Simulation summary

InGaAs2, recoiling Ga atom, CuAu-ordered zinc blende structure, bonded to 4 As, 144-atom cell at 0 K, kicked along [-0.61 -1 0.69], 12° from pointing at a bonded neighbour, on a line that passes 0.5 Å from the As atom 2.4 Å ahead, one trajectory after a recoil of 15.7 eV by r2SCAN molecular dynamics => time to peak potential energy 192.9 fs, distance between the recoiling atom and its original site at the time of maximum PE 1.56 Å, As–As distance of closest approach in the simulation cell 2.29 Å, As–Ga distance of closest approach in the simulation cell 1.67 Å, As–In distance of closest approach in the simulation cell 2.32 Å, Ga–Ga distance of closest approach in the simulation cell 2.97 Å